Computed values

r²SCAN ΔSCF on r²SCAN+rVV10 geometries run on clean Co(0001), surface Co atom (bonded to 9 Co, and to 2 C and Ru of the adsorbate; 0.1 Å above the adsorbate-free surface's top heavy atom) beside intact adsorbed (benzene)(1,3-cyclohexadiene)ruthenium, θ = 1.19 nm⁻² (remark: its lab check passed, but had no case like this; partly dissociated, with a bond stretched by over 18%; about the mean of a spin-split line) finished: Co 2p3/2 BE shift from the substrate signal = 0.08 eV, Co 2p3/2 CLS in the initial-state approximation, relative to the substrate peak = -0.11 eV, screening component of the substrate-referenced cobalt 2p3/2 binding-energy shift = 0.19 eV